{"formula": "PbSnNi3S2", "sg": "R-3m", "case": "(0001) plane strained biaxially by +1%", "xc": "PBE", "(0001) out-of-plane strain [%]": -1.121}
{"formula": "WMoS2Se2", "sg": "P3m1", "case": "-3.6% biaxial strain in the (0001) plane", "xc": "PBE+D3(BJ)", "(0001) out-of-plane strain [%]": 1.334}
{"formula": "cinnabar-type HgSe", "case": "(0001) plane strained biaxially by +0.75%", "xc": "PBE+D3(BJ)", "(0001) out-of-plane strain [%]": -0.606}
{"formula": "NbTaLi2S6", "sg": "R3", "case": "(0001) plane strained biaxially by +1%", "xc": "PBE", "(0001) out-of-plane strain [%]": -0.695}
{"formula": "PbCdTe2", "sg": "R-3m", "case": "-0.75% biaxial strain in the (0001) plane", "xc": "PBEsol", "(0001) out-of-plane strain [%]": 0.898}
{"formula": "TiNbTa2N4", "sg": "P3m1", "case": "(0001) plane strained biaxially by +1%", "xc": "PBEsol", "(0001) out-of-plane strain [%]": -0.517}
{"formula": "hexagonal FeYO3", "sg": "P63/mmc", "case": "(0001) plane strained biaxially by +1.5%", "xc": "r2SCAN", "remark": "not the ground state", "(0001) out-of-plane strain [%]": -1.822}
{"formula": "AlGaPAs", "sg": "P3m1", "case": "(0001) plane strained biaxially by +1%", "xc": "PBEsol", "(0001) out-of-plane strain [%]": -0.440}